First-principles data

ZnSm2Y (space group P4mm), on the lattice of MgSm2Y; DFT (PBEsol); lowest optical-branch frequency at the BZ center (negative for an imaginary mode): 59.64 cm-1
monoclinic ordered PtZr₀.₅Ti₀.₅S₂Se₂ (space group C2/m); SevenNet-0+D3(BJ) (machine-learned potential); atomic volume: 19.7 Å3/atom
orthorhombic Zr₅Mo (space group Cmmm); rVV10; electronic DOS in a window of about ±0.2 eV centered on the Fermi energy: 1.246 states/eV per atom
orthorhombic Hf₃TaN₄ (space group Pmm2); DFT (PBEsol); resistivity ρ at 300 K: 18.3 μΩ-cm